First-principles data

formula & space group & theory & formation energy [eV/atom] \\
\hline
Sr$_5$Ga$_3$ & #140 & r²SCAN & -0.38 \\
Fr$_2$CaCl$_4$ & #139 & r2SCAN+rVV10 & -2.55 \\